{"formula": "Na3AgBr4", "sg": "Pm-3m", "xc": "PBEsol", "bulk modulus [GPa]": 29}